compound	system	theory	remark	barrier along the proposed path, relative to the gas-phase reactant [eV]
decomposition of SiH$_{3}$N(CH$_{3}$)$_{2}$* to SiH$_{2}$N(CH$_{3}$)$_{2}$* + H* over silicon-terminated CoSi$_{2}$(111) with preadsorbed cobalt (5.4 atoms/nm²)	surface cell area 1.12 nm²	optB88-vdW//rev-vdW-DF2	the same calculation in rev-vdW-DF2 missed its lab check on clean surfaces' barriers; no saddle was found on the path	-2.84